Computed values

TiRuCN (P-3m1) / revTPSS / near-Fermi-level density of states (DOS, window half-width ≈ 0.2 eV) 0.635 states/eV per atom
Ag7Sn (Fm-3m), biaxially strained by +1.5% in the (111) plane / WC / near-Fermi-level density of states (DOS, window half-width ≈ 0.2 eV) 0.264 states/eV per atom
MoGeSi (I4mm) / HSE06 / near-Fermi-level density of states (DOS, window half-width ≈ 0.2 eV) 0.054 states/eV per atom / modulus of rigidity (Hill average) 181.1 GPa / Hill-averaged Young's modulus 420.6 GPa / Poisson's ratio from the Hill-averaged bulk and shear moduli 0.161 / longitudinal acoustic velocity (polycrystalline average) 7.601 km/s / transverse wave speed c_T in a polycrystalline solid 4.831 km/s
RhNiAl2 (Pmma) / PBEsol / near-Fermi-level density of states (DOS, window half-width ≈ 0.2 eV) 0.424 states/eV per atom / modulus of rigidity (Hill average) 66.57 GPa / Hill-averaged Young's modulus 178.9 GPa / total energy with respect to the P4/mmm structure 2.22 meV/atom / Poisson's ratio from the Hill-averaged bulk and shear moduli 0.344 / longitudinal acoustic velocity (polycrystalline average) 6.248 km/s
Ru2Ni (P-62m) / vdW-DF2 / near-Fermi-level density of states (DOS, window half-width ≈ 0.2 eV) 1.362 states/eV per atom
YAgZn2 (Fm-3m) / r²SCAN / near-Fermi-level density of states (DOS, window half-width ≈ 0.2 eV) 0.344 states/eV per atom / avg. Fermi velocity v_F 6.666 10⁵ m/s / intraband plasma frequency ω_p (isotropic average) 4.829 eV / product of resistivity and electron mean free path, averaged over directions 15.18 10⁻¹⁶ Ω m²
W3MoAl2C2 (P3m1), constrained to the Nb3MoAl2C2 lattice / HSE03 / near-Fermi-level density of states (DOS, window half-width ≈ 0.2 eV) 0.541 states/eV per atom
YAg3Ge (P4mm) / r²SCAN / near-Fermi-level density of states (DOS, window half-width ≈ 0.2 eV) 0.481 states/eV per atom / intraband plasma frequency ω_p (isotropic average) 4.224 eV / in-plane Drude plasma frequency 4.000 eV / intraband plasma frequency ω_p (E ∥ c) 4.640 eV / product of resistivity and electron mean free path, averaged over directions 15.69 10⁻¹⁶ Ω m² / product of resistivity and electron mean free path in the ab plane 16.34 10⁻¹⁶ Ω m²